Computed values

## MnP-type WP (Pnma), [100] axis strained uniaxially by -1%
r²SCAN results
electronic density of states near the Fermi level (within about 0.2 eV): 0.375 states/eV per atom

## fluorite-type Al₂Cu, under 20 GPa pressure
PBE+D3 results
electronic density of states near the Fermi level (within about 0.2 eV): 0.259 states/eV per atom
mean Fermi velocity ⟨vF⟩: 11.65 10⁵ m/s

## Sn4Ge3 (C2/m), -1.2% biaxial strain in the (010) plane
GGA-PBE results
electronic density of states near the Fermi level (within about 0.2 eV): 0.463 states/eV per atom
avg. in-plane stress (+ = tension): -0.600 GPa

## hexagonal Be1 C2 In2 Si1 (P6̄m2), in the unit cell of BeAg₂SiC₂
LDA results
electronic density of states near the Fermi level (within about 0.2 eV): 0.287 states/eV per atom